First-principles data

trigonal In₄TeSeS₂ (space group #156) by r²SCAN+D3(BJ) → unit-cell parameter a 4.025 angstrom, c-axis lattice parameter 16.76 angstrom, theoretical density 5.154 g/cm3, mean nearest-neighbor separation 2.637 angstrom
trigonal CdMgSSe (space group #156), (0001) plane strained biaxially by +0.75% by DFT-PBE → unit-cell parameter a 4.259 angstrom, c-axis lattice parameter 6.788 angstrom, theoretical density 3.859 g/cm3, mean nearest-neighbor separation 2.528 angstrom, shortest Mg–neighbor distance in the first coordination shell 2.465 angstrom, largest Mg–ligand distance in the first coordination shell 2.593 angstrom
rhombohedral MgZnSn₂O₆ (space group #146) by DFT-PBEsol → unit-cell parameter a 5.290 angstrom, c-axis lattice parameter 14.09 angstrom, theoretical density 6.172 g/cm3, mean nearest-neighbor separation 2.035 angstrom, shortest Sn–neighbor distance in the first coordination shell 2.032 angstrom, largest Sn–ligand distance in the first coordination shell 2.147 angstrom
orthorhombic Mg₃ZnO₄ (space group #47) by DFT-PBEsol → unit-cell parameter a 2.993 angstrom, lattice parameter b 4.224 angstrom, c-axis lattice parameter 5.973 angstrom, theoretical density 4.448 g/cm3, mean nearest-neighbor separation 2.104 angstrom, shortest Zn–neighbor distance in the first coordination shell 2.112 angstrom